Simulation summary

formula & symmetry & theory & formation energy from the elements [eV per atom] \\
\hline
Pd-Co-Pt-Ni compound PdCo₂Pt₃Ni₂ & P4mm & MACE-MPA-0 (machine-learned potential) & -0.06 \\
Mg₆S₅Te & P3m1 & DFT (PBEsol) & -1.28 \\